Simulation summary

rVV10 gives C2CdN2Se2 [P21/c] an orientationally averaged effective hole mass (harmonic average) of 1.219 m_e and a max. Γ phonon freq. (computed cell) of 2102 cm-1.
sX-LDA predicts that Al3B2Sb5 [I-4m2, tetragonal] (ε_biax = -4.5% in the (001) plane) has a calculated bandgap energy of 0.34 eV.
DFT (r2SCAN) predicts that Rb3KNa2Li2Te4 [Fmm2, orthorhombic] (remark: doubtful) has an orientationally averaged effective hole mass (harmonic average) of 1.010 m_e.
DFT (PBEsol) gives CsCuF6 [R-3] (+1.5% biaxial strain in the (10-10) plane, other dimensions held) (remark: doubtful) a conduction-band effective mass of 2.89 m_e.
DFT (r2SCAN) gives β-CoGa (uniaxially strained by +3.6% along [001], zero transverse strain) a mean NN distance of 2.493 Å, a minimum distance from Co to its nearest neighbors of 2.493 Å and a longest Co bond length in the first coordination shell of 2.493 Å.
MACE-MPA-0 (machine-learned potential) predicts that In4AsSb3 [Pc, monoclinic] has a Hill-averaged shear modulus G_H of 17.55 GPa, an isotropic Young's modulus in the Voigt–Reuss–Hill (VRH) scheme of 46.27 GPa, a max. Γ phonon freq. (computed cell) of 193.9 cm-1, a ΔE vs. Pmm2 order of 1.232 meV atom⁻¹, a Voigt-Reuss-Hill Poisson ratio ν_VRH of 0.318 and a H_V (empirical estimate) of 2.650 GPa.
hybrid DFT (HSE06) gives TiIrCuIn [F-43m] a calculated bandgap energy of 0.00 eV.
DFT (r2SCAN) predicts that CrPd2Cu6 [C2/m, monoclinic] has a net magnetization of 0.41 μ_B/atom.
PET-OMAD-S (machine-learned potential) predicts that Cu2CdSiSe2Te2 [C2, monoclinic] (uniaxially strained by -3% along [001], zero transverse strain) has an E(ε) − E(0) of 5.618 meV atom⁻¹ and a longitudinal stress in uniaxial tension (+) or compression (−) of -2.480 GPa.
DFT (r2SCAN) predicts that BaMgInGa2 [F222] has an electronic DOS in a window of about ±0.4 eV centered on the Fermi energy of 0.313 states/eV per atom.
PET-OMAD-S (machine-learned potential) predicts that MgZrPd2 [Cmmm] (remark: without LO-TO splitting) has a highest phonon wavenumber at q = 0 (without LO–TO splitting) of 262 cm-1.
MACE-MPA-0 (machine-learned potential) gives Cu2PbGeS2Se2 [C2, monoclinic] (remark: without LO-TO splitting) a highest phonon wavenumber at q = 0 (without LO–TO splitting) of 329 cm-1.
rev-vdW-DF2 gives As2S5 [C2/m, monoclinic] a crystallographic density D_x of 3.182 g/cm3, a mean NN distance of 2.325 Å, a cell length a of 12.63 Å, a lattice parameter b of 3.375 Å, a c-axis length of 7.956 Å and a conventional unit-cell parameter β of 107.3 deg.
DFT (r2SCAN) gives Sn3Sb2Se6 [P-31m, trigonal] a V/N of 28.9 A^3/atom.
WC predicts that Li3Mg [Fm-3m] has an electronic DOS in a window of about ±0.2 eV centered on the Fermi energy of 0.537 states/eV per atom, a mean magnitude of the group velocity on the Fermi surface of 7.363 10⁵ m/s, a Hill-averaged shear modulus G_H of 7.02 GPa, an isotropic Young's modulus in the Voigt–Reuss–Hill (VRH) scheme of 18.73 GPa, an elastic stiffness c11 of 20.39 GPa and an elastic stiffness c12 of 18.01 GPa.
DFT (PBEsol) gives Sb3As5O14 [P-1, triclinic] a conduction-band effective mass of 1.19 m_e.
DFT (r2SCAN) gives LuPd3Au [P1] (P1 order with 39% unlike pairs) an electronic DOS in a window of about ±0.4 eV centered on the Fermi energy of 0.480 states/eV per atom and a ΔE vs. Cm order of 7.611 meV atom⁻¹.
DFT (PBEsol) predicts that NaAgSe [Cmme, orthorhombic] has a K_0 of 24 GPa.
DFT (PBEsol) predicts that Fe4Co3 [I4/mmm] (at 4 GPa) has an electronic DOS in a window of about ±0.2 eV centered on the Fermi energy of 0.768 states/eV per atom, a spin polarisation in the vicinity of the Fermi level of -60.70 % and a maximum local spin moment of 2.666 μB.
DFT (PBEsol) gives foordite Nb2SnO6 a ΔE_f of -2.46 eV/atom.
EAM (force field) predicts that AlW7 [P4/mmm, tetragonal] has a Hill-averaged shear modulus G_H of 125.1 GPa, an isotropic Young's modulus in the Voigt–Reuss–Hill (VRH) scheme of 320.8 GPa, an elastic stiffness c11 of 419.3 GPa, an elastic stiffness c12 of 155.0 GPa, an elastic stiffness c13 of 166.3 GPa and an elastic stiffness c33 of 397.4 GPa.
DFT (PBEsol) predicts that Sr2Y2O5 [P4/mmm, tetragonal] (remark: without LO-TO splitting) has a highest phonon wavenumber at q = 0 (without LO–TO splitting) of 707 cm-1.
hybrid DFT (HSE06) gives Ti6Ge2Si [P-62m] a ΔE_f of -0.73 eV/atom.
PBEsol+DMFT predicts that NaMnSb2 [P4/nmm, tetragonal] has a max. long-lived d moment (PM state) of 4.529 μB and a maximum equal-time d-shell moment of 4.589 μB.